[transition-state theory on ωB97M-V//r2SCAN+rVV10] a-SiO2 with an OH site density of 4.1 sites/nm², (1,3-cyclohexadiene)(p-cymene)ruthenium adsorbed on a full inhibitor layer of (dimethylamino)trimethylsilane (bound by SiMe3(NMe2) + H* → SiC3H9* + C2H7N; 2.8 per nm²), 1.45 nm² supercell (remark: not checked against measurements; one patch of a glass that a learned potential made; the slab has a lower form; with estimated vibrations): log10 of the rate constant of molecular desorption in s⁻¹ (150 °C) = 9.9, log10 of the rate constant of molecular desorption in s⁻¹ (250 °C) = 11.7, log10 of the rate constant of molecular desorption in s⁻¹ (350 °C) = 12.8